With one-shot HSE06 on r2SCAN+rVV10 orbitals and geometries, we obtain for a free-standing (110) slab of polar orthorhombic (Pca21) Hf₀.₅Zr₀.₅O₂ with 12 cation layers (clean slab, c as the polar axis, Hf layers alternating with Zr layers) (remark: not checked against measurements; the k-mesh can miss a band edge) an average ionization potential of the two surfaces of 6.58 eV, an electron affinity χ (two-surface average) of 1.37 eV and a calculated E_g (counting any surface states) of 5.21 eV.
Calculations on a free-standing (110) film of 8 cation layers cut from monoclinic (P21/c) ZrO2 (2×1 cell, bare) with r2SCAN+rVV10 (remark: the same calculation in HSE06 missed its lab check; the k-mesh can miss a band edge) yield a mean bulk-based ionization potential (IP) of the top and bottom surfaces of 6.08 eV.
With one-shot HSE06 on r2SCAN+rVV10 orbitals and geometries, we obtain for a free-standing (100) film of 4 cation layers cut from polar orthorhombic (Pca21) HfO2 (polar axis c, with 2 × (O replaced by 2 F) on each face per 25 Å² cell) (remark: this method missed its lab check; the k-mesh can miss a band edge) a mean bulk-based ionization potential (IP) of the top and bottom surfaces of 10.24 eV.
Calculations on a free-standing (100) film of 4 cation layers cut from α-PbO2-type (Pbcn) TiO2 (indexed on a 4.5 × 5.5 × 4.9 Å cell, bare) with HSE06 on r2SCAN+rVV10 geometries (remark: this method missed its lab check; the k-mesh can miss a band edge) yield a mean bulk-based ionization potential (IP) of the top and bottom surfaces of 8.94 eV.
With one-shot HSE06 on r2SCAN+rVV10 orbitals and geometries, we obtain for an unsupported monoclinic θ-Al₂O₃(001) film (C2/m, 3 cation layers) (clean slab, indexed to a 11.8 × 2.9 × 5.6 Å bulk cell) (remark: this method missed its lab check; the k-mesh can miss a band edge) an E_vac − E_VBM(bulk) on the side with the higher vacuum level of 9.20 eV and an ionisation potential from the bulk valence band maximum at the lower-vacuum-level face of 8.56 eV.
Calculations on a free-standing (0001) film of 3 cation layers cut from wurtzite (P63mc) GaN (2×2 cell, with 3 × (OH⁻ added on the positive face and H⁺ added on the negative face) per 35 Å² cell) with one-shot HSE06 on r2SCAN+rVV10 orbitals and geometries (remark: this method missed its lab check; sensitive to the arrangement of H; the k-mesh can miss a band edge) yield an ionisation potential from the bulk valence band maximum at the positively polarised face of 7.37 eV and a bulk-based ionization potential (IP) of the negative polar face of 4.95 eV.